Simulation summary

[TASK] V_O + 2H near the interface of a-Al₂O₃ on bixbyite In₂O₃(001), 0.1 Å into the a-Al₂O₃ from interface 1 (remark: one site in one model; shallow levels aren't counted; the passivant doesn't stay bonded at the defect; the defect moves or rebonds away from this site; includes a wider rearrangement of the stack; its depth differs with its charge): lowest-energy charge state when the Fermi level lies at the valence band edge of bixbyite In₂O₃ = 4 e, stable charge state with the Fermi level at the conduction band minimum of bixbyite In₂O₃ = 2 e